Computed values

ScZr2Ge6 in P6/mmm; GGA-PBEsol; D(E) averaged from about 0.2 eV below to about 0.2 eV above EF 0.546 states/eV per atom